Simulation summary

MnNi15 (space group Pm-3m), on the lattice of MnFe15; DFT-PBEsol; density of states within about 0.4 eV of the Fermi energy 1.945 states/eV per atom; spin polarization ratio near the Fermi energy -40.41 %; largest single-site spin moment (m_max) 3.131 μ_B
MgLaNi2Ga2 (space group P-3m1), +0.8% biaxial strain in the (0001) plane; DFT-PBEsol; density of states within about 0.2 eV of the Fermi energy 0.633 states/eV per atom; ΔE vs. the undeformed cell 1.167 meV per atom; mean in-plane stress (negative in compression) 1.596 GPa
PdPt3Ga8 (space group Pm-3m); DFT (r2SCAN) (remark: doubtful); n at 589 nm 0.812; n at 193 nm 1.472
Ti₂Ge₃ (space group C2/m, monoclinic); PET-OMat-S (machine-learned potential); volume 16.4 Å^3/atom